Calculated properties

half-Heusler CoZrSb / DFT-PBEsol / frequency of the highest optical mode at Γ in the computed cell: 238.8 cm^-1
Nb4Al (space group No. 87) / PET-MAD-S 1.6 (machine-learned potential) (remark: without LO-TO splitting) / ω_max(Γ): 271 cm^-1